When O interstitial near the m-HfO2(001)/a-SiO2 interface (0.3 Å into the monoclinic HfO2 from interface 2, bonded to 2 Si at charge +2, bonded to 2 Si at charge -2) is calculated with HSE06 hybrid DFT (remark: one site in one model; the defect moves or rebonds away from this site; its depth differs with its charge; this method missed its lab check; includes rebonding), the vertical level above valence band of monoclinic HfO2 (charge +2 to +1) is 5.34 eV, the relaxation energy after the vertical transition (charge +2 to +1) is 4.25 eV and the mass-weighted displacement ΔQ between the charge states (+2/+1) is 6.6 amu^½ Å.